Calculated properties

C7H14NNaO9P2 (P-1) by r2SCAN+rVV10 -> calculated energy gap 3.45 eV
GdAuSnTe3 (Cmcm) by r2SCAN+rVV10 -> Gd 5d electron count per atom (filled states) 2.0, Gd 4f electron count per atom (filled states) 7.1, gadolinium 4f band centre (filled states only, valence band top at zero) -5.72 eV, Au 5d electron count per atom (filled states) 9.7, gold 5d band centre (filled states only, valence band top at zero) -4.52 eV, Sn 5s electron count per atom (filled states) 1.9
GaPtRh3 (C2/c) by r2SCAN meta-GGA -> abs. cross section per particle volume (small sphere in water, 400–700 nm) 11 μm²/μm³, abs. cross section per particle volume (small sphere in water, 700–1350 nm) 2.4 μm²/μm³
Ir2HoSi2 (P4/nmm) by r2SCAN meta-GGA -> unscreened free-electron (Drude) plasma energy 4.16 eV, lowest unscreened intraband plasma energy over electric-field directions 2.36 eV, energy of the lowest plasmon mode 20.40 eV, negative of the ratio of the real to the imaginary part of the permittivity at 633 nm 0.05, solar absorptance α_s (opaque) 45 %, VLT (10 nm film) 30 %